{"compound": "Sn5C3Ge2", "space_group": "P3m1", "method": "SCAN", "remark": "doubtful: it includes the strain energy of another functional's geometry", "enthalpy of formation [eV per atom]": 0.7}